| Crystal | System | Method | Average bond distance between W and the ligand's phenolic O [Å] | Mean bond length ⟨W–O_oxo⟩ [Å] | Hydrogen-bond number NHB (donor: solute, acceptor: outer waters) | Number of solute–outer water hydrogen bonds with the solute as acceptor |
|---|---|---|---|---|---|---|
| aqueous [WO2(C6H4O2)2]²⁻ | octahedral, singlet, ligand bound by 4 phenolic O; ligand, in any protonation state: catecholate | B3LYP-D4/C-PCM with 12 explicit outer waters | 2.058 | 1.776 | 0.00 | 8 |